According to r²SCAN, MgGaSnS4 in Imma has a single-crystal elastic constant C11 of 128 GPa, a single-crystal elastic constant C12 of 36.2 GPa, a single-crystal elastic constant C13 of 53.1 GPa, a single-crystal elastic constant C22 of 121 GPa, a single-crystal elastic constant C23 of 62.3 GPa and a single-crystal elastic constant C33 of 109 GPa.

According to r²SCAN, Zr₁₂PdZn₃ in P4/mmm has an unscreened Drude plasma energy of 2.87 eV, an unscreened plasma energy (minimum over polarisation directions) of 2.38 eV, a lowest plasmon energy ħω_pl of 14.48 eV, a plasmonic quality factor −ε_1/ε_2 at 633 nm of 0.43, a fraction of incident sunlight absorbed by an opaque specimen of 35 % and a fraction of daylight transmitted by a 10-nm-thick film of 22 %.

According to r²SCAN, YAgHfS₄ in Imma has a cell volume per atom of 23.4 Å³/atom.

At the r²SCAN level, Ca₃Ni₂In₇ in Cmmm shows a reflectivity for light of wavelength 450 nm of 58 %, a reflectivity for light of wavelength 550 nm of 67 %, a reflectivity for light of wavelength 633 nm of 72 % and a reflectivity for light of wavelength 650 nm of 72 %.

At the r²SCAN+U level, CuNiPtO₄ in Imma shows a 2p-projected electron count per O site in the occupied bands of 5.0 and a VBM-referenced center of mass of the occupied O 2p partial DOS of -4.42 eV.

According to r²SCAN+U, NaCr(CO3)2 in R-3 has a cell volume per atom of 10.2 Å³/atom.

At the r²SCAN+rVV10 level, C₁₂H₁₇NS₂ in P2₁ shows an average Bader volume of C of 9.3 Å3, an average Bader volume of H of 6.3 Å3, an average Bader volume of N of 13.5 Å3 and an average Bader volume of S of 26.7 Å3.

According to r²SCAN, Ca₈AuP₅ in I-4 has a Ca–P nearest-neighbor distance of 2.84 Å and a Ca–Au nearest-neighbor distance of 3.05 Å.

At the r²SCAN+rVV10 level, V₂MoTe₅Se in Cm shows an average Bader volume of V of 11.3 Å3, an average Bader volume of Mo of 16.1 Å3, an average Bader volume of Te of 31.9 Å3 and an average Bader volume of Se of 27.2 Å3.

At the r²SCAN+U level, Li4CoSnO6 in C2 shows a calculated E_g of 1.99 eV.

At the r²SCAN level, ZrPd₃In₂ in P-3m1 shows an average QTAIM charge of Zr of 1.71 e, an average QTAIM charge of Pd of -0.87 e and an average QTAIM charge of In of 0.45 e.

At the r²SCAN level, LaCoN₃ in Cmmm shows an average Bader volume of La of 18.7 Å3, an average Bader volume of Co of 11.9 Å3 and an average Bader volume of N of 11.3 Å3.

According to r²SCAN+rVV10, CuZr₂Te₄ in Fd-3m has a DOS at E_F with SOC of 0.56 per eV per atom.

According to r²SCAN, Nb₅RuIr₄ in P4/mmm has an optical dielectric constant (real part, 633 nm) of 14 and an imaginary part of the dielectric constant at a wavelength of 633 nm of 25.

According to r²SCAN, TiMnIrSi in F-43m has a compression modulus of 258 GPa.

At the r²SCAN level, Ag₃GeSe₂S₂ in C2 shows an average QTAIM charge of Ag of 0.42 e, an average QTAIM charge of Ge of 1.21 e, an average QTAIM charge of Se of -0.52 e and an average QTAIM charge of S of -0.72 e.

At the r²SCAN+U+rVV10 level, Cs₃CrBr₆ in P2₁/c shows a Cr–Br nearest-neighbor distance of 2.52 Å and a Cs–Br nearest-neighbor distance of 3.40 Å.

At the r²SCAN+rVV10 level, NaAs₄O₆Br in Pnma shows an average QTAIM charge of Na of 0.90 e, an average QTAIM charge of As of 1.79 e, an average QTAIM charge of O of -1.23 e and an average QTAIM charge of Br of -0.68 e.

According to r²SCAN, Ca₂RhCu₃Ga₄ in P-4m2 has a 400–700 nm absorption cross section per volume of a sphere in water in the small-particle limit of 24 μm²/μm³ and a 700–1350 nm absorption cross section per volume of a sphere in water in the small-particle limit of 3.8 μm²/μm³.

At the r²SCAN level, Mg4Rh2PdAu in R-3m shows an average Bader volume of Mg of 5.3 Å3, an average Bader volume of Rh of 25.0 Å3, an average Bader volume of Pd of 24.9 Å3 and an average Bader volume of Au of 27.1 Å3.

At the r²SCAN level, AgAu₂Bi₂ in P4/mbm shows an average QTAIM charge of Ag of 0.12 e, an average QTAIM charge of Au of -0.58 e and an average QTAIM charge of Bi of 0.52 e.

At the r²SCAN level, ScZrInGa in P4mm shows an unscreened Drude plasma energy of 4.00 eV, an unscreened plasma energy (minimum over polarisation directions) of 2.82 eV, a lowest plasmon energy ħω_pl of 14.19 eV, a fraction of incident sunlight absorbed by an opaque specimen of 46 %, a fraction of daylight transmitted by a 10-nm-thick film of 24 % and an energy width ΔE of the hyperbolic window of 0.00 eV.

At the r²SCAN level, Ca₃AgAl₃Sn₂ in P-62m shows a Fermi-level DOS projected onto Ca 3d orbitals (per eV per Ca atom) of 0.16, a Fermi-level DOS projected onto Ag 4d orbitals (per eV per Ag atom) of 0.065, a Fermi-level DOS projected onto Al 3p orbitals (per eV per Al atom) of 0.20, a Fermi-level DOS projected onto Sn 5s orbitals (per eV per Sn atom) of 0.038 and a Fermi-level DOS projected onto Sn 5p orbitals (per eV per Sn atom) of 0.20.

At the r²SCAN level, BiB₂O₄(OH) in P3₁ shows an electron band mass of 1.40 m_e.

At the r²SCAN+rVV10 level, FeVSe₂ in P-4m2 (remark: metallic, and in good metals electrons carry most of the heat) shows a ratio of bulk to shear moduli (K/G) of 1.52, a longitudinal wave speed c_L of 3.24 km s⁻¹, a shear wave velocity of 1.92 km s⁻¹, a mean acoustic wave velocity of 2.12 km s⁻¹, a Θ_D of 230 K and a minimum phonon thermal conductivity of 0.52 W m⁻¹ K⁻¹.

At the r²SCAN level, Ca₂TiIr₄Ge₃ in P-4m2 shows a compression modulus of 146 GPa.

According to r²SCAN, Ca₆ZnSi₂ in Immm has an unscreened plasma frequency of 1.92 eV, an rms Fermi velocity ⟨v_F²⟩^(1/2) of 2.92 ×10⁵ m/s, a ρλ of 45.0 ×10⁻¹⁶ Ω m², a smallest principal plasma frequency of 0.96 eV, a largest principal value of ω_p of 2.46 eV and a resistivity scaling figure of merit ρλ for the best axis of 30.3 ×10⁻¹⁶ Ω m².

According to r²SCAN, BaMg₁₁Zn in C2/m has an interband imaginary permittivity ε″ at 0.5 eV of 133, an interband imaginary permittivity ε″ at 0.75 eV of 81, an interband imaginary permittivity ε″ at 1 eV of 54, an interband imaginary permittivity ε″ at 1.25 eV of 50, an interband imaginary permittivity ε″ at 1.5 eV of 37 and an interband imaginary permittivity ε″ at 2 eV of 16.

According to HSE, Ag2BiSbS4 in Imma has a calculated direct band gap of 1.88 eV, a calculated SOC-corrected band gap of 0.76 eV and a calculated minimum direct band gap with spin-orbit coupling of 1.65 eV.

At the r²SCAN+rVV10 level, SeI₃ in C2/m shows a calculated E_g of 1.30 eV.

According to r²SCAN, Sr₂MgZn₃ in Fmmm has an electric field gradient V_zz at Mg of 1.80 ×10²¹ V/m², an asymmetry parameter of the electric field gradient at Mg of 0.05, a Mg quadrupolar coupling constant C_Q (absolute value) of 8.68 MHz and a highest NQR transition frequency for Mg of 2.60 MHz.

According to r²SCAN, Ca₂VN₃ in Cmc2₁ has a formation energy of -1.36 eV atom⁻¹.